Computed values

TaMnS4 (P2/m) / LDA (remark: doubtful: it includes the strain energy of another functional's geometry) / ΔH<sub>mix</sub> relative to MnS<sub>2</sub> (R-3m) and TaS<sub>2</sub> (R-3m): 62.52 meV/atom